Computed values

## wurtzite AlN (#186), nitrogen vacancy paired with a gallium-for-aluminum substitution, charge -2, spin 1/2, about Cs symmetry, nucleus: Al with 4 N at 1.88 to 1.91 Å, 3.32 Å from the atom with the most spin, mean of 2 alike
HSE06 hybrid DFT results
quadrupole coupling eQVzz/h of ²⁷Al: -3.08 MHz
field-gradient asymmetry η: 0.71
net spin on the atom (in its Voronoi cell): 0.006 electrons
net s spin on the atom (in its PAW sphere): 0.002 electrons
net p spin on the atom (in its PAW sphere): 0.002 electrons

## alpha-Al2O3 (R-3c), Mg on Al's site next to Y on Al's site, charge 0, spin 1/2, about C1 symmetry, nucleus: Al with 6 O at 1.85 to 1.98 Å, 1.87 Å from the atom with the most spin
PBEsol on HSE06 geometries results
quadrupole coupling eQVzz/h of ²⁷Al: -2.37 MHz
net spin on the atom (in its Voronoi cell): -0.004 electrons